First-principles data

Calculations on a C atom (bonded to 3 H and Si; one of 2 alike) of intact adsorbed SiMe2(NMe2)2 on bare hexagonal La2O3(0001) (coverage 0.83 per nm²) with HSE06 ΔSCF on r2SCAN+rVV10 geometries (remark: its lab check passed, but had no case like this; a little less sure, as it converged slowly) yield a core-level C 1s binding energy (from the vacuum level of the adsorbate-free surface, calibrated to one measured line) of 288.20 eV.
With rev-vdW-DF2, we obtain for the reaction cyclo[C(CH2CH3)CH2CH2CH2CH2]* → cyclo[C(CH2CH3)CH2CH2CH2CH]* + H* on Rh(100) (remark: not checked against measurements) a reaction energy (each species adsorbed separately) of -0.59 eV.